Simulation summary

ordered Ge$_{0.25}$Si$_{0.75}$O$_{2}$ (space group P2/m)
functional: HSE06
theoretical largest energy gap near the Fermi level: 5.938 eV
theoretical HOMO-LUMO energy gap ΔE$_{HL}$: 5.938 eV

intermetallic NiCu$_{5}$, thin (010)-oriented layer, ~11 Å thick, outermost Cu replaced by Fe
functional: PBEsol
theoretical E$_{gap}$: 0.00 eV

ordered Mg$_{0.5}$Zn$_{0.5}$O (space group R3m), nickel substituting for zinc, substitution level 1/7
functional: PBE
M$_{tot}$ per cell: 1.999 μ_B
largest atomic spin magnetic moment: 1.551 μ_B

tungsten molybdenum sulfide (W$_{2}$MoS$_{6}$) (space group Cm), freestanding sheet, number of layers: 1
functional: PBE+D3(BJ)
cleavage energy E$_{cl}$: 0.54 J/m2